First-principles data

crystal	space group	case	method	remark	result
SnTiZrS6	P3m1	Sn_i (q = 0) center, 36-atom simulation cell	HSE06+D3(BJ)	doubtful	cell spin magnetic moment 0.500 μ_B; maximum atom-resolved spin moment 0.065 μ_B
In2S3	-	2D form	PBEsol	-	ionization potential (IP) 6.76 eV
HfZrV4	F-43m	neutral Hf vacancy, 24-atom cell	HSEsol	-	D(E) averaged from about 0.4 eV below to about 0.4 eV above EF 0.935 states/eV per atom
BaRhZn2	R3m	Fe substituting for Rh, 1 in 8	r2SCAN+rVV10	-	D(E) averaged from about 0.4 eV below to about 0.4 eV above EF 0.499 states/eV per atom; spin polarization around the Fermi energy -4.10 %; cell spin magnetic moment 2.801 μ_B; maximum atom-resolved spin moment 2.830 μ_B
Ga2Al	P4/mmm	(001) surface, 18.4 Å film	r²SCAN	doubtful	work function Φ 4.37 eV
(010) Ir2LaSrGe4 surface	Amm2	6.6 Å thin film	r²SCAN	-	surface formation energy 1.19 J m⁻²
In2BP3	I-4m2	Fe_In center, site fraction 1/10	r²SCAN	doubtful	cell spin magnetic moment 0.999 μ_B
Al2ZnLaSi	I4mm	-	PBEsol	-	D(E) averaged from about 0.4 eV below to about 0.4 eV above EF 0.455 states/eV per atom
TeO2	Ima2	S substituting for O (site 2 of 3), 1 in 32	MS1	doubtful: it includes the strain energy of another functional's geometry	substitution energy E_sub 2.43 eV
Si3CGe2	P3m1	(11-20) surface, 3.6 Å film	r²SCAN	-	EA 4.37 eV
Fe2ScBa3O9	P-3m1	Vac_O (q = 0) center (next to 1 Fe), 30-atom supercell, referenced to the pure elements	r²SCAN	-	energy of formation 1.08 eV
FeSr2O3	Immm	-	HISS	-	computed electronic band gap 2.22 eV
Ir3Cr	P6_3/mmc	Vac_Cr (q = 0) center, supercell size: 24 atoms, chemical potential limit: Ir-rich	PBEsol	-	energy of formation 1.68 eV
Ge2ZrTiO6	R3m	Li_Ge center (site 2 of 2), site fraction 1/6	OFR2	doubtful	substitution energy E_sub -0.28 eV
VHf2S4Te2	C2/m	2D form, 2L	BEEF-vdW	-	work function Φ 5.72 eV
CuBC4N4	P-43m	Sc_Cu center, site fraction 1/4	RS-DDH	-	computed largest eigenvalue gap in the neighborhood of the Fermi level 3.507 eV; computed electronic gap between occupied and empty levels 1.897 eV; cell spin magnetic moment 2 μ_B; maximum atom-resolved spin moment 0.614 μ_B
Rb3K3Pd3SiC5	P31m	close pair	LC-ωPBE	-	computed largest eigenvalue gap in the neighborhood of the Fermi level 5.612 eV; computed electronic gap between occupied and empty levels 5.612 eV
(010) Cd3Mg2S2Se3 surface	Cm	6.3 Å thin film	PBEsol	-	EA 3.83 eV
Pt2Ta2TiHfS12	P1	-	BEEF-vdW	doubtful: it includes the strain energy of another functional's geometry	formation energy per atom -0.91 eV/atom
L12 Ir3Ti	Pm-3m	W_Ti center, site fraction 1/8	PBEsol	-	substitution energy E_sub 1.06 eV
Zr2S	P6_3/mmc	Sn_Zr center, site fraction 1/16	HSE06	-	D(E) averaged from about 0.4 eV below to about 0.4 eV above EF 0.334 states/eV per atom
NbTaScLuO8	P2	-	B3LYP	doubtful: it includes the strain energy of another functional's geometry	mixing energy relative to LuScTa2O8 and LuScNb2O8 in the P2 structure -0.711 meV per atom
InAu6Sb	Pmm2	-	LDA	-	D(E) averaged from about 0.4 eV below to about 0.4 eV above EF 0.272 states/eV per atom
ZrTiAs2	P-3m1	(11-20) surface, 9.2 Å film	SG4	-	work function Φ 3.94 eV
NiAl7Pd6Pt2La4	Amm2	mid pair	HSE06	-	D(E) averaged from about 0.4 eV below to about 0.4 eV above EF 0.565 states/eV per atom
Sn3Ba4O10	I4/mmm	Pb_Sn center (site 2 of 2), site fraction 1/6	optB88-vdW	doubtful: it includes the strain energy of another functional's geometry	substitution energy E_sub 2.18 eV
CaZn2GaSi	I-4m2	-	HSE06	-	computed electronic band gap 0.00 eV
HgCd5O6	C2/m	-	SevenNet-0+D3(BJ) (machine-learned potential)	-	volume per atom 13.6 Å3/atom
(100) NiNbSi2 surface	P4/nmm	3.5 Å thin film	HSE06	-	computed electronic band gap 0.00 eV
(10-10) Nb6C5N surface	P-31m	4.6 Å thin film	PBEsol	-	D(E) averaged from about 0.2 eV below to about 0.2 eV above EF 0.927 states/eV per atom
MgCaP2Se6	R3	2D form, 3L	HSE06+D3	-	computed electronic band gap 3.16 eV
B2 InRh	-	Si_In center, site fraction 1/16	PBEsol	-	cell parameter a 3.177 angstrom; average nearest-neighbor distance at the 8-coordinate dopant site 2.587 angstrom; atomic volume change ΔΩ/Ω0 -1.177 %